DFT results

rocksalt lead telluride, (001) surface plane, 9.6-Å-thick slab; PBEsol; γ_surf: 0.27 J/m2
Tl [P63/mmc], under -1% of biaxial strain in the (0001) plane; r²SCAN; electronic density of states near the Fermi level (within about 0.4 eV): 0.435 states/eV per atom
WMoSe4 [Pmma], sheet, 1-layer-thick film; PBE+D3(BJ); cleavage energy Ecl: 0.57 J/m2
molybdenum diphosphide [C2/m], (100) surface plane, 7.4-Å-thick slab; PBE; γ_surf: 1.47 J/m2
Te, (10-11) film, about 15 Å thick; WC; E_vac − EF: 5.16 eV
InAl3P2Sb2 [Pmm2]; PET-MAD-S 1.6 (machine-learned potential); volume: 25.9 Å^3/atom
MoReSe4 [Cm], sheet, layer count 2; PBE+D3(BJ); cleavage energy Ecl: 0.60 J/m2
ScInN2 [P3m1]; PBEsol; B0: 140 GPa
CaFe2P2 [I4/mmm], (101) surface plane, 10.7-Å-thick slab; PBE (remark: doubtful); average distance from each atom to its closest neighbor: 2.333 angstrom; geometric slab thickness excluding atomic radii: 9.744 angstrom; minimum nearest-neighbour distance: 2.142 angstrom
Mo2SbS2 [P21/m]; PBE; formation energy: -0.55 eV atom⁻¹
CdZnSiS4 [Imma]; HSE03; computed bandgap energy: 1.34 eV
Sc2InGaSi4O14 [C2]; WC (remark: doubtful: it includes the strain energy of another functional's geometry); formation energy: -2.77 eV atom⁻¹